According to r2SCAN, Rb2PdRh2S4 (Fmmm, No. 69) has an a-axis electron effective mass of 0.74 m₀ and an effective mass of electrons along the crystallographic b axis of 5.7 m₀.

At the r2SCAN+rVV10 level, Rb2BaSnSe4 (I-42m) shows an electron eff. mass (ab plane) of 0.40 m₀ and a conduction-band effective mass along c of 0.44 m₀.

At the r2SCAN level, NaBe2GaF8 (C2/m, No. 12) shows an effective mass of electrons along the crystallographic b axis of 0.67 m₀, an effective mass of conduction electrons along a direction inclined 4° to the reciprocal lattice vector a* of 0.73 m₀ and an electron effective mass m_e* at 4° from c of 0.87 m₀.

At the r2SCAN+rVV10 level, C11H12N4 (P-1, No. 2) shows an effective electron mass at 12° to the b* axis of 2.1 m₀, an effective electron mass at 8° to the a direction of 3.9 m₀ and an electron effective mass perpendicular to the ab plane of 20 m₀.

At the r2SCAN+rVV10 level, C6H6OS4 (Cc, No. 9) shows an effective mass of electrons along the crystallographic b axis of 1.6 m₀ and an effective electron mass at 6° to the a direction of 11 m₀.

At the r2SCAN level, Rb2RhO4 (C2/m, No. 12) shows a conduction-band effective mass along c of 13 m₀ and an effective mass of electrons along the crystallographic b axis of 20 m₀.

At the r2SCAN+rVV10 level, CsPmIn2Br6 (R3, No. 146) shows an electron eff. mass (ab plane) of 1.9 m₀ and a conduction-band effective mass along c of 1.7 m₀.

At the r2SCAN level, Cu6Zn3Sn3Se4S8 (Cm, No. 8) shows an effective mass of electrons along the crystallographic b axis of 0.091 m₀, an effective mass of conduction electrons along a direction inclined 3° to the reciprocal lattice vector a* of 0.094 m₀ and an electron effective mass m_e* at 3° from c of 0.11 m₀.

According to r2SCAN, SrCa2HgF8 (Pmmm, No. 47) has an a-axis electron effective mass of 0.77 m₀, an effective mass of electrons along the crystallographic b axis of 0.77 m₀ and a conduction-band effective mass along c of 1.3 m₀.

At the r2SCAN+rVV10 level, RbBeSnCl5 (C2/c, No. 15) shows an effective mass of electrons along the crystallographic b axis of 1.2 m₀, a m_e* at 10° from [10−1] of 1.5 m₀ and a m_e* at 6° from [101] of 2.9 m₀.

At the r2SCAN level, Sr4Zr3O10 (Pbca) shows an effective mass of electrons along the crystallographic b axis of 0.50 m₀, an a-axis electron effective mass of 0.61 m₀ and a conduction-band effective mass along c of 3.4 m₀.

According to r2SCAN+rVV10, Cs4B2S5 (Cm, No. 8) has an effective mass of electrons along the crystallographic b axis of 0.66 m₀, an electron effective mass m_e* at 16° from c of 0.85 m₀ and an effective mass of conduction electrons along a direction inclined 16° to the reciprocal lattice vector a* of 1.0 m₀.

According to r2SCAN+rVV10, C3H5LiO4 (P2_1/c, No. 14) has an effective electron mass at 7° to the a direction of 4.5 m₀, an electron effective mass in a direction tilted 7 degrees from the perpendicular to the ab plane of 9.4 m₀ and an effective mass of electrons along the crystallographic b axis of 19 m₀.

According to r2SCAN, Na3Sr(CO3)(PO4) (P21) has an effective mass of electrons along the crystallographic b axis of 0.56 m₀, an a-axis electron effective mass of 0.58 m₀ and an electron effective mass perpendicular to the ab plane of 0.59 m₀.

According to r2SCAN, FrIO3 (R3m, No. 160) has an electron eff. mass (ab plane) of 0.78 m₀ and a conduction-band effective mass along c of 0.71 m₀.

According to r2SCAN+rVV10, BaCuScTe3 (P2_1/m, No. 11) has an effective mass of electrons along the crystallographic b axis of 0.29 m₀, an a-axis electron effective mass of 0.48 m₀ and an electron effective mass perpendicular to the ab plane of 20 m₀.

At the r2SCAN level, KSbF4 (Pmmn, No. 59) shows a conduction-band effective mass along c of 1.5 m₀, an a-axis electron effective mass of 17 m₀ and an effective mass of electrons along the crystallographic b axis of 33 m₀.

At the r2SCAN+rVV10 level, NaCa2PuBr8 (P2/m, No. 10) shows a m_e* at 4° from [10−1] of 14 m₀ and a m_e* at 7° from [101] of 30 m₀.

At the r2SCAN+rVV10 level, C5H4ClN3O2 (Pnma) shows an a-axis electron effective mass of 3.3 m₀, a conduction-band effective mass along c of 6.7 m₀ and an effective mass of electrons along the crystallographic b axis of 10 m₀.

According to r2SCAN+rVV10, TlHCl4 (C2/c, No. 15) has a m_e* at 4° from [101] of 0.55 m₀, a m_e* at 3° from [10−1] of 1.2 m₀ and an effective mass of electrons along the crystallographic b axis of 1.5 m₀.

According to r2SCAN+rVV10, C14H10Br2HgN4S2 (C2/c, No. 15) has a m_e* (⊥ bc) of 7.7 m₀, a conduction-band effective mass along c of 13 m₀ and an effective mass of electrons along the crystallographic b axis of 14 m₀.

At the r2SCAN+rVV10 level, BaPbSiS4 (P2_1/m, No. 11) shows an a-axis electron effective mass of 0.29 m₀, an electron effective mass perpendicular to the ab plane of 0.58 m₀ and an effective mass of electrons along the crystallographic b axis of 0.92 m₀.

At the r2SCAN+rVV10 level, CdMnIn4S8 (P-4, No. 81) shows an electron eff. mass (ab plane) of 0.25 m₀ and a conduction-band effective mass along c of 0.27 m₀.

At the r2SCAN level, RhSi3P3 (P2_1, No. 4) shows an effective mass of electrons along the crystallographic b axis of 0.30 m₀, an effective mass of conduction electrons along a direction inclined 28° to the reciprocal lattice vector a* of 0.91 m₀ and a m_e* at 3° from [10−1] of 1.8 m₀.

At the r2SCAN+rVV10 level, C14H10BrMnN2O3S (P-1, No. 2) shows a m_e* at 26° from [10−1] of 2.2 m₀, a m_e* at 13° from [1−11] of 14 m₀ and an effective electron mass at 20° to the b* axis of 18 m₀.

According to r2SCAN, Cs2K3IrO6 (C2/m, No. 12) has an effective mass of electrons along the crystallographic b axis of 12 m₀, an electron effective mass m_e* at 12° from c of 13 m₀ and an effective mass of conduction electrons along a direction inclined 12° to the reciprocal lattice vector a* of 40 m₀.

At the r2SCAN+rVV10 level, C32H37BrO5 (P1, No. 1) shows an effective electron mass at 6° to the a direction of 8.5 m₀ and an effective electron mass along a direction 22° from [010] of 38 m₀.

According to r2SCAN+U, BaSrCo2O6 (P-6m2, No. 187) has an electron eff. mass (ab plane) of 44 m₀ and a conduction-band effective mass along c of 6.2 m₀.

According to r2SCAN+rVV10, C10H10Cl4N4Zn (C2/c, No. 15) has an effective mass of electrons along the crystallographic b axis of 1.0 m₀ and an a-axis electron effective mass of 1.9 m₀.

According to r2SCAN+U+rVV10, (NH4)2MnF6 (P6_3mc, No. 186) has an electron eff. mass (ab plane) of 6.8 m₀.

According to r2SCAN, Sr2LaBiO6 (C2/m, No. 12) has an effective electron mass at 15° to the a direction of 0.49 m₀, an effective mass of electrons along the crystallographic b axis of 0.56 m₀ and an electron effective mass in a direction tilted 15 degrees from the perpendicular to the ab plane of 0.60 m₀.

At the r2SCAN+rVV10 level, Sr8P5H (I-4) shows an electron eff. mass (ab plane) of 2.6 m₀ and a conduction-band effective mass along c of 1.4 m₀.